First-principles data

With MACE-MPA-0 (machine-learned potential), we obtain for AlB₆N₄P₃ (R3m, #160) a shear modulus (Hill average) of 99.96 GPa, a Young's modulus (Hill average) of 262.4 GPa, an elastic constant C11 of 351.4 GPa, an elastic constant C12 of 175.2 GPa, an elastic constant C13 of 138.3 GPa and an elastic constant C33 of 507.9 GPa.